| formula | space group | case | method | remark | surface formation energy [J m-2] |
|---|---|---|---|---|---|
| Pt₄Si | P4/nmm | (100) facet, 3.9 Å thick | HSE06 | doubtful: it includes the strain energy of another functional's geometry | 1.83 |
| CuAuLa₂ | Pmn2₁ | (110) facet, 7.9 Å thick | HSE12 | doubtful: it includes the strain energy of another functional's geometry | 0.96 |